First-principles data

formula & symmetry & system & theory & remark & result \\
\hline
alpha-ThSi2-type lanthanum disilicide & - & - & LAK & not checked against measurements & specific Sharvin conductance, (001) plane 0.480 ×10¹⁵ S/m²; specific Sharvin conductance, (100) plane 0.521 ×10¹⁵ S/m²; specific Sharvin conductance, (110) plane 0.527 ×10¹⁵ S/m²; specific Sharvin conductance, (101) plane 0.511 ×10¹⁵ S/m²; specific Sharvin conductance, (111) plane 0.526 ×10¹⁵ S/m²; orientation-averaged ballistic conductance per unit area 0.510 ×10¹⁵ S/m² \\
hexagonal Ge1 Rh1 Sc1 & P-62m, #189 & structure optimized with r2SCAN & HSE06 & - & specific Sharvin conductance, (0001) plane 0.750 ×10¹⁵ S/m²; specific Sharvin conductance, (10-10) plane 0.119 ×10¹⁵ S/m²; specific Sharvin conductance, (11-20) plane 0.120 ×10¹⁵ S/m²; specific Sharvin conductance, (10-11) plane 0.627 ×10¹⁵ S/m² \\
orthorhombic Ge5 Ir3 Y2 & Ibam, #72 & r²SCAN geometry, c < a < b setting & r2SCAN+SOC & - & specific Sharvin conductance, (111) plane 0.201 ×10¹⁵ S/m² \\
AuCu3-type YTl$_3$ & - & structure optimized with r2SCAN & PBEsol & - & specific Sharvin conductance, (001) plane 0.635 ×10¹⁵ S/m²; specific Sharvin conductance, (110) plane 0.641 ×10¹⁵ S/m²; specific Sharvin conductance, (111) plane 0.630 ×10¹⁵ S/m² \\
cubic Laves phase Al2Lu & Fd-3m & - & r2SCAN & not checked against measurements & specific Sharvin conductance, (001) plane 0.519 ×10¹⁵ S/m²; specific Sharvin conductance, (110) plane 0.533 ×10¹⁵ S/m²; specific Sharvin conductance, (111) plane 0.539 ×10¹⁵ S/m²; orientation-averaged ballistic conductance per unit area 0.532 ×10¹⁵ S/m² \\
orthorhombic Ca1 In4 Rh1 & Pmma, #51 & structure optimized with r2SCAN, axes chosen so that a > c > b & HSE06 & - & specific Sharvin conductance, (001) plane 0.216 ×10¹⁵ S/m²; specific Sharvin conductance, (100) plane 0.204 ×10¹⁵ S/m²; specific Sharvin conductance, (010) plane 0.324 ×10¹⁵ S/m²; specific Sharvin conductance, (110) plane 0.304 ×10¹⁵ S/m²; specific Sharvin conductance, (101) plane 0.223 ×10¹⁵ S/m²; specific Sharvin conductance, (011) plane 0.313 ×10¹⁵ S/m² \\
cubic C1 Sc3 Tl1 & Pm-3m, #221 & structure optimized with r2SCAN & HSE06 & its Fermi surface is small, so slight doping could change this greatly & specific Sharvin conductance, (001) plane 0.0217 ×10¹⁵ S/m²; specific Sharvin conductance, (110) plane 0.0196 ×10¹⁵ S/m²; specific Sharvin conductance, (111) plane 0.0201 ×10¹⁵ S/m² \\
Ta3Be2 & P4/mbm & - & HSE06 & not checked against measurements & specific Sharvin conductance, (001) plane 0.962 ×10¹⁵ S/m²; specific Sharvin conductance, (100) plane 0.678 ×10¹⁵ S/m²; specific Sharvin conductance, (110) plane 0.662 ×10¹⁵ S/m²; specific Sharvin conductance, (101) plane 0.918 ×10¹⁵ S/m²; specific Sharvin conductance, (111) plane 0.881 ×10¹⁵ S/m²; orientation-averaged ballistic conductance per unit area 0.781 ×10¹⁵ S/m² \\
TiOsSi & Ima2 & r2SCAN structure, axes c < a < b & HSE06 & - & specific Sharvin conductance, (111) plane 0.171 ×10¹⁵ S/m² \\
tetragonal Al1 P1 Pt5 & P4/mmm, #123 & structure optimized with r2SCAN & LAK & - & specific Sharvin conductance, (001) plane 0.211 ×10¹⁵ S/m²; specific Sharvin conductance, (100) plane 0.178 ×10¹⁵ S/m²; specific Sharvin conductance, (110) plane 0.179 ×10¹⁵ S/m²; specific Sharvin conductance, (101) plane 0.191 ×10¹⁵ S/m²; specific Sharvin conductance, (111) plane 0.184 ×10¹⁵ S/m² \\
hexagonal Ga1 Ge1 Sr1 & P6$_3$/mmc, #194 & structure optimized with r2SCAN & PBEsol & - & specific Sharvin conductance, (0001) plane 0.333 ×10¹⁵ S/m²; specific Sharvin conductance, (10-10) plane 0.239 ×10¹⁵ S/m²; specific Sharvin conductance, (11-20) plane 0.240 ×10¹⁵ S/m²; specific Sharvin conductance, (10-11) plane 0.246 ×10¹⁵ S/m² \\
La3Sn4 & Cmcm & r2SCAN structure, axes a < b < c & r2SCAN+SOC & - & specific Sharvin conductance, (001) plane 0.212 ×10¹⁵ S/m²; specific Sharvin conductance, (100) plane 0.206 ×10¹⁵ S/m²; specific Sharvin conductance, (010) plane 0.149 ×10¹⁵ S/m²; specific Sharvin conductance, (110) plane 0.203 ×10¹⁵ S/m²; specific Sharvin conductance, (101) plane 0.209 ×10¹⁵ S/m²; specific Sharvin conductance, (011) plane 0.170 ×10¹⁵ S/m² \\
tetragonal Cu4 Rb1 S3 & P4/mmm, #123 & structure optimized with r2SCAN & LAK & - & specific Sharvin conductance, (001) plane 0.0905 ×10¹⁵ S/m²; specific Sharvin conductance, (100) plane 0.304 ×10¹⁵ S/m²; specific Sharvin conductance, (110) plane 0.286 ×10¹⁵ S/m²; specific Sharvin conductance, (101) plane 0.291 ×10¹⁵ S/m²; specific Sharvin conductance, (111) plane 0.280 ×10¹⁵ S/m² \\
hexagonal La7 Rh3 & P6$_3$mc, #186 & structure optimized with r2SCAN & PBEsol & - & specific Sharvin conductance, (0001) plane 0.304 ×10¹⁵ S/m²; specific Sharvin conductance, (10-10) plane 0.229 ×10¹⁵ S/m²; specific Sharvin conductance, (11-20) plane 0.230 ×10¹⁵ S/m²; specific Sharvin conductance, (10-11) plane 0.287 ×10¹⁵ S/m² \\
cubic perovskite BaNbO3 & Pm-3m & r2SCAN structure & PBEsol & - & specific Sharvin conductance, (001) plane 0.436 ×10¹⁵ S/m²; specific Sharvin conductance, (110) plane 0.498 ×10¹⁵ S/m²; specific Sharvin conductance, (111) plane 0.514 ×10¹⁵ S/m² \\
La4CoCd & F-43m & r2SCAN structure & r2SCAN+SOC & - & specific Sharvin conductance, (001) plane 0.162 ×10¹⁵ S/m²; specific Sharvin conductance, (110) plane 0.160 ×10¹⁵ S/m²; specific Sharvin conductance, (111) plane 0.161 ×10¹⁵ S/m² \\